Compound & Case & Theory & Remark & Energy change on reactive adsorption of the gas-phase molecule (negative if exothermic) [eV] \\
\hline
SiH$_2$Cl$_2$ on GaN(10-10) with full OH coverage of the top Ga atoms and full H coverage of the top N atoms (one per atom) & coverage 1.01 per nm², reacted: split into SiOH3Cl (with OH from the surface, unbound) and Cl (on Ga), 1 Si-Cl bond opened & HSE06-D3//r2SCAN+rVV10 & not checked against measurements; other products may be lower & -1.59 \\
NF$_3$ adsorbed at the bare (0001) face of β-Si$_3$N$_4$ & coverage 0.67 per nm², reacted: split into N (on N) and 3 × F (on Si), 3 F-N bonds opened & HSE06-D3//r2SCAN+rVV10 & not checked against measurements; the surface is metastable, as it has a lower form; other products may be lower & -13.09 \\
SiMe3Cl adsorbed on hydroxylated tetragonal SrTiO3(001), SrO-ended, with 3.3 OH that bridge two Sr and 3.3 lattice OH per nm² & coverage 0.83 per nm², reacted: split into SiC3H9 (on O) and Cl (on Sr), 1 Si-Cl bond opened & RPBE-D3//r2SCAN+rVV10 & not checked against measurements; the real surface's reconstruction is left out; the surface is metastable, as it has a lower form; other products may be lower & -2.27 \\
MgCp2 adsorbed on fluorinated rutile SnO2(110), with 4.7 terminal F and 4.7 bridging F per nm² & coverage 0.78 per nm², reacted: its Mg on 2 F and 1 O, rearranged, and in the adsorbate 6 Mg-C bonds opened and 1 C-C bond formed & RPBE-D3//r2SCAN+rVV10 & not checked against measurements; electrons probably enter the slab's conduction band, so it's sensitive to the cell and method; depends on the slab's thickness; other products may be lower & -3.42 \\
RuO$_4$ adsorbed on Si(111)-(1×1)-Cl with monolayer Cl termination of the top Si atoms & coverage 0.87 per nm², reacted: split into RuO2Cl (with Cl from the surface, on Si) and 2 × O (on Si), 2 Ru-O bonds opened & rev-vdW-DF2//r2SCAN+rVV10 & not checked against measurements; other products may be lower & -4.33 \\
ZnEt2 adsorbed on bare GaSb(110) & coverage 0.63 per nm², reacted: split into ZnC2H5 (on Sb) and C2H5 (on Ga), 1 Zn-C bond opened & rev-vdW-DF2//r2SCAN+rVV10 & the same calculation in r2SCAN+rVV10 missed its lab check; other products may be lower & -1.14 \\
HBr on α-cristobalite SiO$_2$(101) with 4.9 OCH$_3$/nm² & coverage 0.61 per nm², reacted: split into CH3Br (with CH3 from the surface, unbound) and H (on O), 1 Br-H bond opened & rev-vdW-DF2//r2SCAN+rVV10 & not checked against measurements; other products may be lower & -0.72 \\
CF$_3$COOH adsorbed on the clean m-HfO$_2$(-111) surface & coverage 0.76 per nm², reacted: split into C2O2F3 (on Hf) and H (on O), 1 O-H bond opened & r2SCAN+rVV10 & not checked against measurements; other products may be lower & -3.11 \\
HCOOH on the clean bixbyite In$_2$O$_3$(111) surface & coverage 0.56 per nm², reacted: split into CHO2 (on In) and H (on O), 1 O-H bond opened & HSE06-D3//r2SCAN+rVV10 & other products may be lower & -2.65 \\
EtSH adsorbed on bare IrO2(110) & coverage 0.83 per nm², reacted: split into C2H5S (on Ir) and H (on O), 1 S-H bond opened & vdW-DF2 & the same calculation in r2SCAN+rVV10 missed its lab check; the thin slab distorts; other products may be lower & -2.80 \\
TaCl5 adsorbed on bare θ-TaN(0001), ending in Ta & coverage 1.12 per nm², reacted: split into TaCl3 (on Ta) and 2 × Cl (on Ta), 2 Ta-Cl bonds opened & vdW-DF2 & the same calculation in r2SCAN+rVV10 missed its lab check; the surface is metastable, as it has a lower form; other products may be lower & -5.09 \\
Me3In adsorbed on clean Ru(10-10) & coverage 1.09 per nm², reacted: split into InCH3 (on Ru) and 2 × CH3 (on Ru), 2 In-C bonds opened & rev-vdW-DF2 & the same calculation in r2SCAN+rVV10 missed its lab check & -4.32 \\
HBr adsorbed on hydroxylated α-Al2O3(1-102), with 4.1 terminal OH and 4.1 bridging OH per nm² & coverage 0.82 per nm², reacted: split into Br (on Al) and H (on O), 1 Br-H bond opened & r2SCAN+rVV10 & not checked against measurements; other products may be lower & -2.14 \\
O$_2$ on a free-standing MoSe$_2$ monolayer & coverage 0.66 per nm², reacted: split into O (on Mo) and SeO (with Se from the surface, unbound), 1 O-O bond opened & ωB97M-V//r2SCAN+rVV10 & not checked against measurements; other products may be lower & -0.83 \\
Cl$_2$ on an initially clean (110) surface of In$_{0.5}$Ga$_{0.5}$As & coverage 0.69 per nm², reacted: split into Cl (on In) and Cl (on As), 1 Cl-Cl bond opened & RPBE-D3//r2SCAN+rVV10 & the same calculation in r2SCAN+rVV10 missed its lab check; the alloy is an ordered stand-in; other products may be lower & -3.13 \\
(dimethylamino)silane on clean Cu(110) & coverage 0.93 per nm², reacted: split into SiC2H8N (on Cu) and H (on Cu), 1 Si-H bond opened & rev-vdW-DF2 & the same calculation in r2SCAN+rVV10 missed its lab check; other products may be lower & -1.61 \\